Within r2SCAN meta-GGA, copper replacing palladium (site 1 of 5) in MgVPd14 [P4/mmm] (substitution level 1/28) (remark: doubtful) is found to have a net spin moment of the cell of 2.185 μB.